{"compound": "TiTaMoCo", "space_group": "F-43m", "system": "(110) surface, 4.3 Å film", "method": "N12", "WF [eV]": 3.94}
{"compound": "Mn2WTa3", "system": "film, in (101) orientation,, about 12 Å thick ({310} on the underlying cubic axes), with Cr for the outermost Mn", "method": "PBEsol", "WF [eV]": 4.13}
{"compound": "Au3Pd3Mg", "space_group": "No. 176", "system": "(0001) slab, 9.3 Å film", "method": "r²SCAN+D3(BJ)-ATM", "remark": "doubtful", "WF [eV]": 4.96}
{"compound": "Ag4Sc", "space_group": "No. 87", "system": "(110) slab, 13.8 Å film", "method": "MVS", "WF [eV]": 4.11}
{"compound": "ζ-V4C3", "system": "(10-11) slab, 12.5 Å film", "method": "PBEsol", "WF [eV]": 4.75}
{"compound": "Zn2Zr3La2", "space_group": "No. 160", "system": "(11-20) slab, 5.1 Å film", "method": "PBEsol", "WF [eV]": 3.23}
{"compound": "Au13Cu2", "space_group": "P-1", "system": "(110) surface, 7.9 Å film", "method": "HSE06", "WF [eV]": 4.86}
{"compound": "strontium arsenide (Sr3As2)", "space_group": "No. 71", "system": "(100) slab, 9.1 Å film", "method": "rev-vdW-DF2", "WF [eV]": 3.02}
{"compound": "Ru2WTi3", "system": "film, in (110) orientation,, about 9 Å thick, with Co for the outermost Ru", "method": "PBEsol", "WF [eV]": 4.37}
{"compound": "SnMg3Se4", "space_group": "No. 121", "system": "(100) slab, 9.2 Å film", "method": "PBEsol", "WF [eV]": 5.09}
{"compound": "HfCoAl2", "space_group": "Cmcm", "system": "(001) surface, 13.2 Å film", "method": "PBEsol", "WF [eV]": 4.00}
{"compound": "TaTi5", "space_group": "No. 189", "system": "(10-10) slab, 4.3 Å film", "method": "PBEsol", "WF [eV]": 3.37}
{"compound": "Nb3B2", "space_group": "No. 127", "system": "(101) slab, 8.7 Å film", "method": "HISS", "WF [eV]": 3.74, "experimental value": "Nb3B2 (P4/mbm): work function 3.37 eV (298 K)"}
{"compound": "NiRu2Mo3", "space_group": "No. 187", "system": "(11-20) slab, 5.4 Å film", "method": "HSE06", "WF [eV]": 4.36}
{"compound": "Pt4Co3Fe2", "space_group": "No. 12", "system": "(001) slab, 22.5 Å film", "method": "PBEsol", "WF [eV]": 4.62}
{"compound": "Hf5Fe4Ga", "space_group": "P4/mmm", "system": "(101) surface, 9.2 Å film", "method": "PBEsol", "remark": "doubtful", "WF [eV]": 4.02}
{"compound": "AuCuLaGe2", "space_group": "No. 119", "system": "(100) slab, 6.4 Å film", "method": "r²SCAN+rVV10+SOC", "WF [eV]": 4.01}
{"compound": "RhIr2", "space_group": "No. 164", "system": "(0001) slab, 13.2 Å film", "method": "PBEsol", "WF [eV]": 5.62}
{"compound": "Bi2Sn4P", "space_group": "No. 166", "system": "(10-11) slab, 7.4 Å film", "method": "TM", "WF [eV]": 4.07}
{"compound": "CoTi", "space_group": "No. 62", "system": "(010) slab, 8.1 Å film", "method": "r2SCAN", "WF [eV]": 4.45}
{"compound": "Sn6S2SeTe3", "space_group": "No. 12", "system": "(010) slab, 19.3 Å film", "method": "LDA", "WF [eV]": 4.42}
{"compound": "CrVTaC2", "space_group": "No. 160", "system": "(11-20) slab, 8.9 Å film", "method": "WC", "WF [eV]": 3.66}
{"compound": "RhMnTe", "system": "film, in (110) orientation,, about 11 Å thick (on the ordered crystal's own axes)", "method": "HSE06", "WF [eV]": 4.52}
{"compound": "Co8Ta", "space_group": "No. 139", "system": "(101) slab, 9.6 Å film", "method": "HSE06", "WF [eV]": 4.17}
{"compound": "AuY2Si2", "space_group": "No. 127", "system": "(100) slab, 10.2 Å film", "method": "BLYP", "WF [eV]": 2.83}
{"compound": "CoFe2Mn2", "space_group": "No. 160", "system": "(11-20) slab, 3.6 Å film", "method": "PBEsol", "remark": "doubtful", "WF [eV]": 4.28}
{"compound": "Ta2Ti", "space_group": "No. 139", "system": "(110) slab, 13.9 Å film", "method": "r2SCAN", "WF [eV]": 4.72}
{"compound": "PdNbSi", "space_group": "No. 62", "system": "(010) slab, 9.4 Å film", "method": "r2SCAN", "WF [eV]": 4.41}
{"compound": "AlCoIrMn", "space_group": "No. 216", "system": "(110) slab, 6.2 Å film", "method": "r2SCAN", "remark": "doubtful", "WF [eV]": 4.82}
{"compound": "PdK2Te2", "space_group": "No. 71", "system": "(100) slab, 12.0 Å film", "method": "vdW-DF-cx", "WF [eV]": 3.24}
{"compound": "PtRuO4", "space_group": "No. 14", "system": "(010) slab, 9.0 Å film", "method": "optB86b-vdW", "WF [eV]": 6.40}
{"compound": "La6NbO12", "space_group": "R-3", "system": "(10-11) surface, 13.2 Å film", "method": "HSE06", "WF [eV]": 5.69}